r2SCAN+rVV10 predicts that a C atom (in C8H25N4Zr; bonded to 3 H and N; one of 8 alike) of reacted Zr(NMe2)4 (turned into C8H25N4Zr (with H from the slab, on O)) on silanol-terminated α-quartz SiO2(0001) slab (geminal SiOH: 9.7 nm⁻²) (at a coverage of 0.70/nm²) (remark: other products may be lower) has a smallest bonded C–H distance of 1.09 Å, a longest C-H bond distance of 1.10 Å, a d_C-N of 1.44 Å and a height relative to the topmost heavy atom of the surface before adsorption of 3.2 Å.

r2SCAN+rVV10 gives a C atom (in C6H18N3Si; bonded to 3 H and N; one of 6 alike) of reacted SiH(NMe2)3 (split into C6H18N3Si (on O) and H (on Ga)) on a-InGaZnO4 functionalized with OH at 6.9 groups/nm² (at a coverage of 0.86/nm²) (remark: one small patch, and a learned potential made the glass; the surface is metastable, as it has a lower form; other products may be lower) a smallest bonded C–H distance of 1.09 Å, a longest C-H bond distance of 1.10 Å, a d_C-N of 1.45 Å and a height relative to the topmost heavy atom of the surface before adsorption of 2.8 Å.

r2SCAN+rVV10 gives a C atom (bonded to 3 H and Zn; one of 2 alike) of intact adsorbed ZnMe2 on (0001) surface of β-Si3N4 with NH2 and NH coverages of 6.0 and 6.0 nm⁻² (at a coverage of 0.67/nm²) a smallest bonded C–H distance of 1.09 Å, a longest C-H bond distance of 1.10 Å, a d_C-Zn of 1.96 Å and a height relative to the topmost heavy atom of the surface before adsorption of 2.4 Å.

r2SCAN+rVV10 gives a C atom (bonded to 3 H and N; one of 6 alike) of intact adsorbed ZrCp(NMe2)3 on clean (110) surface of RuAl (at a coverage of 1.00/nm²) a smallest bonded C–H distance of 1.09 Å, a longest C-H bond distance of 1.12 Å, a d_C-N of 1.46 Å and a height relative to the topmost heavy atom of the surface before adsorption of 2.8 Å.

r2SCAN+rVV10 gives a C atom (in C12H31N4W; bonded to 3 H and N; 0.6 Å above the adsorbate-free surface's top heavy atom; one of 3 alike) of reacted W(NtBu)2(NMe2)2 (turned into C12H31N4W (with H from the slab, on O)) on a-Al2O3 functionalized with OH at 7.2 groups/nm² (at a coverage of 0.45/nm²) (remark: one small patch, and a learned potential made the glass; the surface is metastable, as it has a lower form; other products may be lower) a smallest bonded C–H distance of 1.09 Å, a longest C-H bond distance of 1.10 Å and a d_C-N of 1.47 Å.

r2SCAN+rVV10 gives a C atom (in C2H6N; bonded to 3 H and N; one of 2 alike) of the adsorbed product of the step Hf(NMe2)4 → Hf(NMe2)3* + NMe2* on pristine rutile TiO2(110) (at a coverage of 0.87/nm²) (remark: the product may have lower forms) a smallest bonded C–H distance of 1.09 Å, a longest C-H bond distance of 1.10 Å, a d_C-N of 1.45 Å and a height relative to the topmost heavy atom of the surface before adsorption of 1.6 Å.

r2SCAN+rVV10 predicts that a C atom (in CH3; bonded to 3 H, and to 3 Ru of the surface) of the adsorbed product of the step GaMe3 → GaMe2* + Me* on bare Ru(0001) (coverage 0.99 per nm²) (remark: the product may have lower forms) has a smallest bonded C–H distance of 1.11 Å, a longest C-H bond distance of 1.12 Å, a min. C-Ru bond length (to surface) of 2.28 Å, a C-Ru bond length to surface (max) of 2.30 Å and a height relative to the topmost heavy atom of the surface before adsorption of 1.7 Å.

r2SCAN+rVV10 gives a C atom (bonded to 2 H, O and C) of intact adsorbed EtOH on clean (10-10) surface of GaN (at a coverage of 1.01/nm²) (remark: at best metastable, as a reacted form is lower) a smallest bonded C–H distance of 1.09 Å, a longest C-H bond distance of 1.10 Å, a d_C-O of 1.44 Å, a d(C–C) of 1.51 Å and a height relative to the topmost heavy atom of the surface before adsorption of 2.5 Å.

r2SCAN+rVV10 predicts that a C atom (in C9H24HfN3; bonded to 3 H and N; one of 3 alike) of the adsorbed product of the step Ge-H* + Hf(NEtMe)4 → Ge-Hf(NEtMe)3* + HNEtMe on germanium (100) surface in the 2×1 reconstruction with one hydrogen atom bonded to each dimer atom (at a coverage of 0.78/nm²) (remark: the product may have lower forms) has a smallest bonded C–H distance of 1.10 Å, a longest C-H bond distance of 1.11 Å, a d_C-N of 1.45 Å and a height relative to the topmost heavy atom of the surface before adsorption of 1.9 Å.

r2SCAN+rVV10 predicts that a C atom (bonded to 3 H and C) of intact adsorbed RuCpEt(CO)2 on bare Mo(110) surface (at a coverage of 0.89/nm²) has a smallest bonded C–H distance of 1.09 Å, a longest C-H bond distance of 1.10 Å, a d(C–C) of 1.52 Å and a height relative to the topmost heavy atom of the surface before adsorption of 3.5 Å.

r2SCAN+rVV10 predicts that a C atom (in C3H7O2; bonded to 2 H and 2 C) of reacted EtCOOH (turned into C3H7O2 (with H from the slab, on Si)) on (2×1)-reconstructed Si0.5Ge0.5(100) with each dimer atom capped by a single H (at a coverage of 0.82/nm²) (remark: one random arrangement of the alloy; other products may be lower) has a smallest bonded C–H distance of 1.09 Å, a longest C-H bond distance of 1.10 Å, a shortest C-C bond distance of 1.51 Å, a longest C–C bond of 1.52 Å and a height relative to the topmost heavy atom of the surface before adsorption of 3.3 Å.

r2SCAN+rVV10 predicts that a C atom (bonded to 2 H, C and S) of intact adsorbed EtSH on bare W(110) surface (at a coverage of 0.88/nm²) (remark: at best metastable, as a reacted form is lower) has a smallest bonded C–H distance of 1.09 Å, a longest C-H bond distance of 1.10 Å, a d(C–C) of 1.51 Å, a d_C-S of 1.84 Å and a height relative to the topmost heavy atom of the surface before adsorption of 3.3 Å.

r2SCAN+rVV10 gives a C atom (bonded to 3 H and Al; one of 2 alike) of intact adsorbed AlMe2(OiPr) on Ir(111) with a quarter monolayer of O adsorbed at fcc hollows in a (2×2) pattern (at a coverage of 0.98/nm²) (remark: at best metastable, as a reacted form is lower) a smallest bonded C–H distance of 1.09 Å, a longest C-H bond distance of 1.10 Å, a d_C-Al of 1.96 Å and a height relative to the topmost heavy atom of the surface before adsorption of 2.5 Å.

r2SCAN+rVV10 predicts that a C atom (bonded to 3 H and N; one of 4 alike) of intact adsorbed SiMe2(NMe2)2 on clean (100) surface of TiN (at a coverage of 0.86/nm²) has a smallest bonded C–H distance of 1.09 Å, a longest C-H bond distance of 1.10 Å, a d_C-N of 1.48 Å and a height relative to the topmost heavy atom of the surface before adsorption of 2.8 Å.

r2SCAN+rVV10 predicts that a C atom (bonded to 3 H and N; one of 6 alike) of intact adsorbed SiH(NMe2)3 on clean (110) surface of NiAl (at a coverage of 1.08/nm²) (remark: at best metastable, as a reacted form is lower) has a smallest bonded C–H distance of 1.09 Å, a longest C-H bond distance of 1.10 Å, a d_C-N of 1.48 Å and a height relative to the topmost heavy atom of the surface before adsorption of 3.0 Å.

r2SCAN+rVV10 gives a C atom (bonded to 2 H, N and C; one of 2 alike) of gaseous bis(1-dimethylamino-2-methyl-2-propoxo)nickel (Ni(dmamp)2) (free molecule) a smallest bonded C–H distance of 1.09 Å, a longest C-H bond distance of 1.10 Å, a d_C-N of 1.50 Å and a d(C–C) of 1.53 Å.